First-principles data

1. Ba4BiSe2 (I41/amd), neutral Bi vacancy, 28-atom cell: r2SCAN meta-GGA (remark: doubtful: the average over energy may be far from the value at the Fermi level itself, and can even change the other way) density of states N(E) averaged over approximately EF ± 0.4 eV 0.794 states/eV per atom
2. In2SeS (Pmn21), sheet, 2 layers: HSE06+D3 theoretical energy gap 2.1 eV
3. Ni2Co2Ti3ZrGe4 (No. 6): PET-OMat-S (machine-learned potential) mean atomic volume 14 Å^3/atom
4. Sc2Se3 (scandium(III) selenide) (No. 166): SevenNet-0+D3(BJ) (machine-learned potential) mean atomic volume 23 Å^3/atom
5. Zr4P3S (No. 166): HSEsol density of states N(E) averaged over approximately EF ± 0.4 eV 0.364 states/eV per atom
6. Ti4MgN5 (No. 71), (010) slab, 8.4 Å thin film: HSE06 hybrid DFT theoretical energy gap 0.0 eV
7. ZnGaAlS4 (I-4), B substituting for Zn, 1 in 5: r2SCAN meta-GGA unit cell dimension a 5.195 angstrom, ⟨d⟩ from the doped site to its 4 NNs 1.975 angstrom, change in average atomic volume -2.932 %
8. Hf3Sc5N8 (No. 166), substitutional P on the N site (P_N) (next to 3 Hf and 3 Sc), on 1 of 16 sublattice sites: PET-OMat-S (machine-learned potential) energy of substitution 3.5 eV